Simulation summary

Ge$_2$Pb$_7$C [R3m, No. 160] | HSEsol | calculated band gap: 0.00 eV
ordered LiMg$_{0.5}$Zn$_{0.5}$As [P$\bar{4}$m2, No. 115] | HSE06 | calculated band gap: 1.81 eV
RbCu$_3$TeSe [P3m1, No. 156] | HSE06 | calculated band gap: 2.38 eV
AuS$_2$Br [C222$_1$, No. 20] | HSE06+D3 | calculated band gap: 1.66 eV